Computed values

Sr2LaCu9 (C2/m), Zn substituting for Cu (site 3 of 3), 1 in 27 | GGA-PBEsol | energy of substitution -0.28 eV
A15 niobium-tin (Pm3̄n), Sr replacing Nb (Sr_Nb), site fraction 1/24 | AM05 (remark: doubtful: it includes the strain energy of another functional's geometry) | energy of substitution 3.01 eV
Zr₅Co₂Ga (I4/mcm), Cd replacing Ga (Cd_Ga), site fraction 1/4 | HSE06 hybrid DFT (remark: doubtful: it includes the strain energy of another functional's geometry) | energy of substitution 1.45 eV
GaAl₅N₅P (R3), B replacing Al (B_Al) (site 1 of 3), site fraction 1/10 | r2SCAN meta-GGA | energy of substitution 2.00 eV